DFT results

Within r2SCAN+rVV10 with HSE06 band edges, the Au (111)/single-layer MoS₂ contact (remark: this method failed a lab check: a barrier's change between two contacts, against spectra) is found to have a barrier height Φ_Bn of 0.565 eV and a barrier height Φ_Bp of 1.513 eV.
Within r2SCAN+rVV10, a GaSe/GaTe van der Waals heterostructure is found to have a binding energy E_b of 11.72 meV/Å², a separation between the two sheets of 3.684 Å and an interface dipole barrier of -0.003 eV.
Within r2SCAN+rVV10 with HSE06 band edges, F-43m BN (100) on a Fm-3m CaSe (100) substrate is found to have a barrier height for holes going from the film to the substrate of -0.61 eV and a barrier height for electrons going from the substrate to the film of 2.33 eV.
Within HSE06 + spin-orbit coupling, the junction between Ga₀.₃₇₅Al₀.₆₂₅As and Ge on Ge(110) is found to have a barrier height for holes going from the first layer to the second layer of -0.994 eV, a calculated energy gap of the first layer of 1.950 eV and a calculated energy gap of the second layer of 0.716 eV.
Within r2SCAN+rVV10, P-4m2 AlInP₂ (100) [zincblende (110)] with a Cmcm Al₂TiO₅ (010) overlayer is found to have a work of separation of 0.65 J/m^2, a shortest nearest-neighbour distance across the interface of 1.70 Å and a potential step due to the interface dipole of 0.54 eV.
Within r2SCAN meta-GGA, a crystalline NbTaN₂/a-HfSiO₄ gate stack, with 2 O/nm² at the interface (remark: a learned potential made the glass) is found to have a work function of the separated electrode of 4.854 eV and a work of separation W_sep without relaxation of 2.777 J/m^2.
a Sc₃RuC₄ contact on diamond (100) was studied in r2SCAN with HSE06 band edges (remark: this method failed its lab check), where its barrier height Φ_Bn equals 3.96 eV and its barrier height Φ_Bp equals 1.34 eV.
Within r2SCAN+rVV10, Fm-3m TaC (100) with a P-3m1 Mg(OH)₂ (0001) overlayer (remark: this method missed its lab check) is found to have a film material's bulk static relative permittivity normal to the interface of 4.10 and an optical permittivity ε_opt of the film material (bulk crystal, along the film normal) of 2.56.
Within r2SCAN+rVV10, Ag(111) on B-ended ReB2(0001) (rhenium diboride structure) is found to have a work of separation of 1.70 J/m^2, a work of adhesion (capped at twice the metal surface energy) of 1.70 J/m^2, a Young contact angle θ_Y of 68 degrees and a separation between the metal and substrate slabs of 2.27 Å.
P21/c SrNb2O6(101) on P21 Te2O5(001) was studied in r2SCAN+rVV10, where its work of separation equals 0.99 J/m^2, its shortest nearest-neighbour distance across the interface equals 1.91 Å and its potential step due to the interface dipole equals 0.04 eV.
Within a dielectric-dependent hybrid + spin-orbit coupling, the junction between PbHfO₃ and LaYO₃ on LaIn₀.₇₅Y₀.₂₅O₃(001) (remark: this method failed a lab check: barrier for electrons) is found to have a barrier height for electrons going from the first layer to the second layer of 3.067 eV.
Within r2SCAN+rVV10, a PbBi₂Te₄/MoTe₂ van der Waals heterostructure (remark: unreliable, as it has next to no gap) is found to have a binding energy E_b of 15.25 meV/Å², a separation between the two sheets of 3.821 Å and an interface dipole barrier of 0.093 eV.
P6₃mc ZnO (10-10) on a Pnma GdScO₃ (110) substrate was studied in r2SCAN+rVV10 with HSE06 band edges (remark: 4f levels left out), where its barrier height for holes going from the film to the substrate equals 1.08 eV and its barrier height for electrons going from the substrate to the film equals -2.68 eV.
a SnS₂/WTeS van der Waals heterostructure was studied in r2SCAN+rVV10 with HSE06 band edges, where its barrier height for electrons going from the bottom layer to the top layer equals -0.502 eV.
Within r2SCAN+rVV10 with HSE06 band edges, P6₃/m Si₃N₄ (10-10) on a Fm-3m MgO (100) substrate is found to have a barrier height for holes going from the film to the substrate of 1.80 eV and a barrier height for electrons going from the substrate to the film of 0.90 eV.
Within HSE06 with r2SCAN's spin-orbit shift, a ZrSSe/MoSeS van der Waals heterostructure is found to have a calculated energy gap of the bottom layer of 1.938 eV and a calculated energy gap of the top layer of 1.376 eV.
F-43m InSb (110) with a P-4m2 CdZnTe₂ (100) [zincblende (110)] overlayer was studied in r2SCAN+rVV10, where its work of separation equals 0.93 J/m^2, its smallest atom-to-atom distance between the two slabs equals 2.62 Å and its interface dipole barrier equals 0.18 eV.
Al0.5Ga0.5N/Al0.6875Ga0.3125N on GaN(0001) was studied in HSE06 + spin-orbit coupling, where its barrier height for electrons going from the first layer to the second layer equals 0.252 eV, its calculated energy gap of the first layer equals 4.121 eV and its calculated energy gap of the second layer equals 4.447 eV.
P3₁21 Te (10-10) with a R-3m SnSb₂Te₄ (0001) overlayer was studied in r2SCAN+rVV10, where its work of separation equals 0.24 J/m^2, its shortest nearest-neighbour distance across the interface equals 3.50 Å and its potential step due to the interface dipole equals -0.03 eV.
Within r2SCAN+rVV10, Cmc2₁ BaZnF₄ (110) with a Pmmn Ag₃Sn (100) overlayer is found to have a shortest nearest-neighbour distance across the interface of 2.19 Å and a potential step due to the interface dipole of 0.00 eV.
P2₁/c As₂Se₃ (010) on an I-4 ZnIn₂Te₄ (100) substrate was studied in r2SCAN+rVV10 with HSE06 band edges, where its barrier height for holes going from the film to the substrate equals 0.18 eV and its barrier height for electrons going from the substrate to the film equals 0.70 eV.
P2₁/m Ta₂Se₃ (10-1) on an Ia-3 Lu₂O₃ (100) substrate was studied in r2SCAN+rVV10 with HSE06 band edges (remark: this method failed a lab check: a barrier's change between two metals on one substrate), where its barrier height Φ_Bn equals 1.84 eV and its barrier height Φ_Bp equals 3.88 eV.
a crystalline Zr₃TiN₄/a-Al₂O₃ gate stack, with 7 O/nm² at the interface was studied in r2SCAN meta-GGA (remark: a learned potential made the glass), where its work function of the separated electrode equals 5.186 eV.
I4/mcm V5Si3(110) on P42/nmc Nb4O5(100) was studied in r2SCAN+rVV10, where its work of separation equals 4.01 J/m^2, its shortest nearest-neighbour distance across the interface equals 1.97 Å and its work function difference (film minus the substrate) equals 0.68 eV.